Simulation summary

[DFT-HSE06] Ag10InSn (C2/m), -3% biaxial strain in the (001) plane (remark: doubtful): density of electronic states g(E) within roughly 0.4 eV on either side of the Fermi level = 0.258 states/eV per atom, strain energy per atom = 3.893 meV atom⁻¹
[optB86b-vdW] hexagonal MoN2 (molybdenum dinitride) (P6_3/mmc), +0.8% axial strain in the [1-100] direction: strain energy per atom = 0.742 meV atom⁻¹, longitudinal stress in uniaxial tension (+) or compression (−) = 3.552 GPa
[DFT-PBEsol] tetragonal Mo2WB2 (P4/mbm) (remark: without LO-TO splitting): maximum zone-center phonon frequency (no LO-TO splitting) = 594 cm^-1
[DFT-PBEsol] YHfGe (P4/nmm): wavenumber of the lowest-lying optical phonon at the Brillouin zone centre (negative if imaginary) = 102.6 cm^-1
[DFT-PBEsol] trigonal In2GaTe2Se (P-3m1), +1.5% (11-20) biaxial strain: intrinsic resistivity at 300 K = 27.3 micro-ohm cm
[r²SCAN+D3(BJ)] rhombohedral ordered GaTe0.25Se0.25S0.5 (R3m): wavenumber of the lowest-lying optical phonon at the Brillouin zone centre (negative if imaginary) = 18.66 cm^-1
[WC] MgHgS2 (R3m) (remark: doubtful: it includes the strain energy of another functional's geometry): energy per atom referenced to the P-4m2 structure = 1.08 meV atom⁻¹
[DFT-PBEsol] monoclinic ordered LuAgSe1.5S0.5 (Cm), 2 GPa: total (electronic + ionic) dielectric constant = 15.4
[DFT-r2SCAN] Ba2Sr2O3 (Cmm2): calculated band gap = 0.48 eV
[r²SCAN+D3(BJ)] orthorhombic B2S3 (diboron trisulfide) (Cmc2_1), under uniaxial strain of +1% in the [100] direction, other dimensions fixed: wavenumber of the lowest-lying optical phonon at the Brillouin zone centre (negative if imaginary) = 162.5 cm^-1, ε∞ (isotropic average) = 6.733, polarization-averaged long-wavelength refractive index = 2.595
[DFT-PBEsol] orthorhombic VWRhPt (Pmmm): wavenumber of the lowest-lying optical phonon at the Brillouin zone centre (negative if imaginary) = 112.1 cm^-1, λep = 0.338, electronic MFP λe (T = 300 K) = 10.10 nm
[GFN1-xTB (tight binding)] monoclinic ordered Sn0.25Si0.75 (Cm): V/N = 24.1 Å3/atom
[DFT (LDA)] tetragonal Cs2RuO2Cl4 (I4/mmm): wavenumber of the lowest-lying optical phonon at the Brillouin zone centre (negative if imaginary) = -112.3 cm^-1
[LAK] monoclinic Cu2AgC3N3S3 (Cm) (remark: doubtful: it includes the strain energy of another functional's geometry): E_mix (ref. CuCNS and AgCNS, both R3m) = 2.323 meV atom⁻¹
[PET-MAD-S 1.6 (machine-learned potential)] MgZr2Ga (P4/mmm): second-order elastic constant C44 = 72.71 GPa, Poisson's ratio (Hill) = 0.272, polycrystalline longitudinal elastic wave velocity vl = 4.952 km/s, transverse acoustic velocity vT in polycrystalline form = 2.770 km/s, Debye temperature ΘD from the average sound velocity = 338.3 K
[MACE-MPA-0 (machine-learned potential)] tetragonal YCuGa2Al4 (P4/mmm): shear modulus (VRH average) = 47.13 GPa, E_Hill = 120.5 GPa, second-order elastic constant C11 = 154.9 GPa, second-order elastic constant C12 = 50.04 GPa, second-order elastic constant C13 = 69.60 GPa, second-order elastic constant C33 = 129.0 GPa